Compound, Case, Theory, Remark, Mean reaction energy (from zero up to this coverage) [eV]
"fluorinated monoclinic ZrO2(001), with 7.5 bridging F per nm², after replacing 0.9 O per nm² by 2 F each", "reaction O(surface) + 2 HF(g) → 2 F(surface) + H2O(g), 1.07 nm² cell", rev-vdW-DF2//r2SCAN+rVV10, "not checked against measurements; a rebuilt layer, which a real surface needn't reach", -1.63